First-principles data

Within MACE-MPA-0 (machine-learned potential), Hf2TaTiV4Ge4 [Amm2, no. 38] is found to have a ΔEf of -0.53 eV/atom.
MgNb2Ir3 [P4/mmm, no. 123] was studied in mBEEF (remark: doubtful: it includes the strain energy of another functional's geometry), where its ΔEf equals -0.53 eV/atom.
Experimentally, TeO2 (P41212) has a formation enthalpy of -322.6 kJ/mol (298 K). TeO2 [Fdd2, no. 43] was studied in DFT (r2SCAN), where its ΔEf equals -1.04 eV/atom.
Within SCAN+rVV10, Nb2Pt2Ag3Pd5 [Cm, no. 8] (remark: doubtful: it includes the strain energy of another functional's geometry) is found to have a ΔEf of -0.32 eV/atom.
Within MACE-MPA-0 (machine-learned potential), Fe2Sb2SeS [P-1, no. 2] is found to have a ΔEf of -0.30 eV/atom.
Hf3ZrS8 [R-3m, no. 166] was studied in r2SCAN+D3(BJ), where its ΔEf equals -1.88 eV/atom.
A two-dimensional (2D) nanosheet of CdSn7O8 [Pmm2, no. 25] (1 monolayer) was studied in rVV10, where its ΔEf equals -1.24 eV/atom.
TaPtSe2Te2 [Pm, no. 6] was studied in r2SCAN+D3(BJ), where its ΔEf equals -0.47 eV/atom.
Within r2SCAN+D3(BJ)-ATM, Sr2GeAsSb [P-1, no. 2] is found to have a ΔEf of -0.91 eV/atom.
Rb2LiSb [Cmcm] was studied in PET-MAD-S 1.6+D3(BJ) (machine-learned potential), where its ΔEf equals -0.59 eV/atom.
Within vdW-DF3-opt1, Li2PbSnS2Se2 [P2, no. 3] (remark: doubtful: it includes the strain energy of another functional's geometry) is found to have a ΔEf of -0.84 eV/atom.
Within DFT-PBEsol, Cs2RbI3Br6 [C2/m, no. 12] is found to have a ΔEf of -1.17 eV/atom.